Simulation summary

HSE06 run on Si diffusion step via Si(2+)–O–Si(3+) (across 9, with Si–O–Si angle 137°) in Si(110)–SiO2 interface model A strained by -0.1% finished: migration energy barrier = 1.09 eV
r²SCAN (CP2K, relaxed) run on boron diffusion jump along Si⁰–Si¹⁺–O in SiO2/Si(001) interface model B (entry 66, d(Si–Si) = 2.44 Å, ∠Si–O–Si = 167°) for charge q = +1 finished: migration energy barrier = 1.09 eV
HSE06 (CP2K, on relaxed structures, spin orbit: False, test path: True) run on Ga migration along the Si⁰-Si³⁺-O path at a rough Si(001)/SiO2 interface (entry 2, Si-Si bond length 2.27 Å, Si-O-Si angle 124°) in the +1 charge state finished: migration energy barrier = 4.55 eV
r²SCAN (CP2K, on a learned potential's structure, repeats: 2x2x1, spin orbit: False) run on As jump across site 4 (∠Si–O–Si = 129°) along Si³⁺–O–Si⁴⁺ in model A of the Si(110)–SiO2 interface finished: migration energy barrier = 0.53 eV
HSE06 run on atom of carbon migrating across linkage 2 (Si²⁺-O-Si⁴⁺, bond angle of 128 degrees) at the -0.1%-strained model A interface between Si(110) and SiO2 finished: migration energy barrier = 1.03 eV
HSE06 (CP2K, on relaxed structures, auxiliary basis: admm-tz2p) run on O jump via Si(IV)–O–Si(IV) in a-SiO2 model C (across no. 14, θ(Si–O–Si) = 127°) finished: migration energy barrier = 1.16 eV